Calculated properties

r²SCAN+U predicts that RbNiPO$_4$ [R$\bar{3}$, #148] has a spacing between the uppermost valence band and the next one of like spin of 0.03 eV. r2SCAN predicts that LiHgPuO$_5$ [C2/c, #15] has a spacing between the uppermost valence band and the next one of like spin of 0.02 eV. r²SCAN+rVV10 gives MnS$_2$ [P6$_3$mc, #186] a spacing between the uppermost valence band and the next one of like spin of 0.00 eV. r2SCAN predicts that Ba$_2$CuF$_6$ [C2/m, #12] has a spacing between the uppermost valence band and the next one of like spin of 0.68 eV.